Calculated properties

## monoclinic YbNbP₂O₈ in C2/m
r²SCAN results
net magnetization: 0.076 T
spin polarization ratio at the Fermi level: 100 %

## monoclinic ZrTh₂Ca₃P₆ in C2/m
r²SCAN results
calculated VBM–CBM gap: 0.31 eV

## tetragonal Sn₄Pt₃MgLa₂ in P4̄m2
r²SCAN results
reflectance at 450 nm: 44 %
reflectance at 550 nm: 48 %
reflectance at 633 nm: 47 %
reflectance at 650 nm: 46 %

## orthorhombic Hg₃Te₂Se in Imm2
r²SCAN+rVV10 results
electronic density of states at the Fermi level N(EF): 0.006 per eV per atom

## WPt6Cu in P4/mmm
r²SCAN results
avg. Im ε_inter for λ from 800 to 2500 nm: 62

## Ti3Fe in Cmcm
r²SCAN results
resistivity × MFP, worst axis: 31.0 ×10⁻¹⁶ Ω m²

## InSb2O4Cl in P4/mmm
HSE06 results
calculated VBM–CBM gap: 1.98 eV

## orthorhombic Zn₅Ag₂Ba in Immm
r²SCAN results
reflectance at 450 nm: 71 %
reflectance at 550 nm: 75 %
reflectance at 633 nm: 76 %
reflectance at 650 nm: 75 %